Calculated properties

Calculations on the (0 1 0) monoclinic Ga3SbTe3 surface in Cm with r2SCAN (remark: on (010), next to Ga and Te) yield a barrier to splitting gaseous H2 in r2SCAN of 0.611 eV, an energy of H2's fragments side by side in r2SCAN of 0.54 eV and a transition-state energy for splitting H2 in r2SCAN of 0.61 eV.
With r2SCAN, we obtain for Ba3InRu2O9 in P63/mmc a calculated least direct gap of 0.73 eV.